DFT results

Calculations on N on Al's site in wurtzite AlN (P63mc) (charge +1, spin 1/2, about Cs symmetry, nucleus: Al with 4 N at 1.85 to 1.98 Å, 2.8 Å from the atom with the most spin, mean of 2 alike) with HSE06 (remark: the isotropic part lacks core polarization) yield an isotropic ²⁷Al hyperfine coupling a of 33.1 MHz and an axial ²⁷Al hyperfine coupling b (A∥ = a + 2b) of 3.36 MHz.